First-principles data

Q: What does PBE give for γ''-iron mononitride (-0.8% [110] uniaxial strain)?
A: The DOS within ~0.2 eV of E<sub>F</sub> is 0.652 states/eV per atom, the mean Fermi velocity ⟨v<sub>F</sub>⟩ is 3.661 10⁵ m/s, the strain energy E<sub>s</sub> is 0.496 meV/atom and the uniaxial stress σ (positive in tension) is -1.858 GPa.

Task: estimate the LDA result for tetragonal CaAu<sub>2</sub>Si<sub>2</sub> in I4/mmm, #139 (lattice parameters set to CaNi<sub>2</sub>Si<sub>2</sub> values).
Answer: DOS within ~0.2 eV of E<sub>F</sub> 0.229 states/eV per atom

Q: What does PBE give for Si5CGe4 in I-4m2 (+2% biaxial strain in the (001) plane) (remark: doubtful)?
A: The DOS within ~0.2 eV of E<sub>F</sub> is 0.070 states/eV per atom.

Q: What does PBEsol give for orthorhombic TiTa<sub>2</sub>NbC<sub>4</sub> in Cmmm, #65 (+6.75% [100]/[001] shear strain)?
A: The DOS within ~0.2 eV of E<sub>F</sub> is 0.333 states/eV per atom, the strain energy E<sub>s</sub> is 44.84 meV/atom and the shearing stress is 20.05 GPa.